Computed values

According to r²SCAN+rVV10, a top Zr atom (originally bonded to 6 F; already out on the surface, 6.4 Å from its lattice site) carrying 2 C2H5 (the surface has 2 F fewer) on surface-fluorinated monoclinic ZrO$_{2}$($\bar{1}$11) (F coverage: 18.0 atoms/nm²) (surface: rebuilt, cell area: 1.33 nm²) (remark: the surface has many rebuilt forms, and lower ones may exist; the surface is metastable, as it has a lower form) has an atoms-in-molecules (AIM) Bader charge of Zr of 2.44 e, a total Bader charge on the ligands of -0.82 e, an outward shift of the Zr atom of -1.25 Å, a minimum bond length of the Zr atom to the surface of 2.10 Å and a residual coordination number of the Zr atom to the surface of 5.